DFT results

LaScPd10Ge4 (space group C2/m) was studied in PET-MAD-S 1.6 (machine-learned potential), where its bulk modulus B equals 131 GPa.